monoclinic Li3B2O4F [P21], wavelength: 1064 / at 1064 nm, r2SCAN carried to HSE06's gap by Miller's rule / highest phase-matchable effective SHG coefficient at 1064 nm 0.69 pm/V / phase-matched figure of merit d_eff²/n³ at 1064 nm 0.14 pm²/V² / powder d_eff (λ = 1064 nm) 0.54 pm/V / maximum SHG coefficient d for parallel pump and harmonic polarizations at 1064 nm 0.84 pm/V
triclinic LiCsAs2O6 [P1], wavelength: 1064 / at 1064 nm, r2SCAN carried to HSE06's gap by Miller's rule / highest phase-matchable effective SHG coefficient at 1064 nm 1.03 pm/V / phase-matched figure of merit d_eff²/n³ at 1064 nm 0.26 pm²/V² / powder d_eff (λ = 1064 nm) 0.80 pm/V / maximum SHG coefficient d for parallel pump and harmonic polarizations at 1064 nm 1.36 pm/V